[transition-state theory on HSE06-D3(BJ)//r²SCAN+rVV10] amorphous HfO2 substrate (OH coverage 6.7 nm⁻²) on which Mo(CO)6 has reacted to give surface-bound Mo(CO)5 and free CO, reaction Mo(CO)5* + H2 → Mo(CO)4(H2)* + CO, 1.19 nm² cell, gas at 10 Pa (remark: not checked against measurements; one patch of a glass that a learned potential made; the ligand could probably leave far faster unaided): Arrhenius activation energy of the reaction from the adsorbed state (250 °C) = 1.16 eV, log10 of the rate constant of the reaction from the adsorbed state in s⁻¹ (250 °C) = 4.2, log10 of the reverse rate constant in s⁻¹ (250 °C) = 11.1, log10 of the reaction probability per collision (250 °C) = -9.0